Compound; Space group; Case; Theory; Remark; Result
SnCd2SSe2; P3m1; point defect Ga_Cd (next to 6 Se), 12.5% Ga-doped; DFT (LDA); -; electronic DOS in a window of about ±0.4 eV centered on the Fermi energy 0.156 states/eV per atom
Ni2Co3Si10; C2/m; -; DFT-PBEsol; -; electronic DOS in a window of about ±0.4 eV centered on the Fermi energy 0.210 states/eV per atom
Ta2WMoP4; Amm2; -; r²SCAN+SOC; -; electronic DOS in a window of about ±0.4 eV centered on the Fermi energy 0.327 states/eV per atom
NbSi2C3; P3m1; neutral Nb interstitial, 24-atom cell; DFT-r2SCAN; -; electronic DOS in a window of about ±0.4 eV centered on the Fermi energy 0.236 states/eV per atom
HfZrSi2; Pmc21; W substituting for Hf, 25% W; DFT-PBE; -; electronic DOS in a window of about ±0.4 eV centered on the Fermi energy 0.378 states/eV per atom
Hf4N3; R3m; -; DFT-PBE; doubtful: the average over energy may be far from the value at the Fermi level itself, and can even change the other way; electronic DOS in a window of about ±0.4 eV centered on the Fermi energy 0.419 states/eV per atom
FeSr2O3F; P4/nmm; point defect N_O (next to 1 Fe), 16.7% N-doped; DFT-PBE; doubtful; "electronic DOS in a window of about ±0.4 eV centered on the Fermi energy 0.295 states/eV per atom; spin polarization around the Fermi energy -36.42 %"
W4GeSi7; Amm2; point defect Zn_Si (site 3 of 5), 1 out of 14; DFT-PBEsol; -; electronic DOS in a window of about ±0.4 eV centered on the Fermi energy 0.241 states/eV per atom
BaSrRh4Ge4; C2/m; -; DFT-PBEsol; -; electronic DOS in a window of about ±0.4 eV centered on the Fermi energy 0.352 states/eV per atom
Hf2CN; P2/m; point defect H_N (site 1 of 2), 1 out of 6; DFT (LDA); -; electronic DOS in a window of about ±0.4 eV centered on the Fermi energy 0.225 states/eV per atom
Ti4CN3; Pm-3m; -; AM05; -; "electronic DOS in a window of about ±0.4 eV centered on the Fermi energy 0.351 states/eV per atom; mixing enthalpy with respect to Fm-3m TiN and Fm-3m TiC -28.08 meV per atom"
Co4NbTi; F-43m; point defect Ru_Co, 1 out of 16; DFT-PBE; -; "electronic DOS in a window of about ±0.4 eV centered on the Fermi energy 1.511 states/eV per atom; spin polarization around the Fermi energy -11.50 %; largest atomic spin magnetic moment 0.526 Bohr magnetons"